First-principles data

formula & space group & method & bulk modulus [GPa] \\
\hline
ordered Ba$_{0.5}$Sr$_{0.5}$Mg & Cm & PET-MAD-S 1.6 (machine-learned potential) & 17 \\
ordered In$_{0.75}$Ga$_{0.25}$Se & Pm & SevenNet-0+D3(BJ) (machine-learned potential) & 32 \\
Ta$_5$VC$_6$ & C2/m & PET-MAD-S 1.6 (machine-learned potential) & 252 \\
BaSrPb6 & Fm-3m & PET-OMAD-S (machine-learned potential) & 36 \\
SrLi$_3$ & Fm-3m & PBEsol & 13 \\
ordered Ta$_{0.25}$Nb$_{0.75}$C & Pm-3m & PBE & 307 \\
BaSr3In4O10 & P1 & SevenNet-0 (machine-learned potential) & 98 \\
SnSi$_2$Ge$_3$ & P3m1 & PBEsol & 69 \\
CsRbPdCl$_6$ & F-43m & LDA & 22 \\
ordered Mg$_{1.5}$Zn$_{0.5}$SiO$_4$ & P-3m1 & PBEsol & 128 \\
YScInN$_3$ & P3m1 & MACE-MPA-0+D3(BJ) (machine-learned potential) & 174 \\
Nb$_4$C$_3$N$_2$ & C2/m & PET-OMat-S (machine-learned potential) & 149 \\
Ga5PAs4 & R3m & MACE-MPA-0 (machine-learned potential) & 69 \\
CdSnAsP & Cc & r2SCAN & 60 \\
CoCuAl & I4mm & PBE & 155 \\
ordered LiTa$_{0.5}$Nb$_{0.5}$O$_3$ & R-3 & MACE-MPA-0+D3(BJ) (machine-learned potential) & 147 \\